{"formula": "monoclinic Ga7N4P3", "sg": "Cm", "case": "substitutional As on the N site (site 2 of 4), site fraction 1/12", "xc": "OFR2", "computed E_LUMO − E_HOMO [eV]": 0.000}
{"formula": "(110) tetragonal Rh5NbMg4 surface", "sg": "P4/mmm", "case": "t_film = 8.8 Å", "xc": "DFT-r2SCAN", "mean distance to the closest neighbouring atom [Å]": 2.616, "film thickness (nucleus to nucleus) [Å]": 6.966, "shortest nearest-neighbor distance [Å]": 2.507}